Task: estimate the r2SCAN+SOC result for the neutral hydrogen interstitial in Ca2SnBiO6 (space group #146) (30-atom cell).
Answer: electronic density of states near the Fermi level (within about 0.4 eV) 0.060 states/eV per atom

Task: estimate the mBEEF result for a neutral vacant gallium site (site 3 of 4) in In2Ga2SSe3 (space group #1) (32-atom cell).
Answer: calculated largest gap near EF 1.238 eV and calculated ε(lowest unoccupied) − ε(highest occupied) 0.000 eV

Task: estimate the DFT-r2SCAN result for CuAuAg3 (space group C2/c) (remark: doubtful: the cell and its end members may not have kept one structure).
Answer: energy of mixing ΔE_mix (reference states: Au2Ag3 and Cu2Ag3, both in space group Immm) -2.262 meV per atom

Q: What does DFT-PBEsol give for hcp indium?
A: The electronic density of states near the Fermi level (within about 0.4 eV) is 0.460 states/eV per atom.